DFT results

formula  space group  system  theory  remark  result
trigonal CsRbZrF₆  P3m1  -  optB88-vdW  doubtful: it includes the strain energy of another functional's geometry  energy of formation -3.64 eV/atom
H2Mg2SiO5  Imm2  +2% biaxial strain in the (001) plane, other dimensions held  PBEsol  -  energy relative to the unstrained cell 4.831 meV/atom; mean in-plane stress, positive in tension 3.644 GPa